Computed values

With HISS, we obtain for an O vacancy with added 2 H near the interface of amorphous Al2O3 on amorphous SiO2 (2.1 Å into the amorphous Al2O3 from interface 1) (remark: one site in one model; a metastable level in HSE06; the same calculation in HSE06 missed its lab check) a trap energy ET − EV for the +2/+1 transition, with respect to the a-Al₂O₃ valence band of 5.27 eV and a trap energy ET − EV for the +1/0 transition, with respect to the a-Al₂O₃ valence band of 2.29 eV.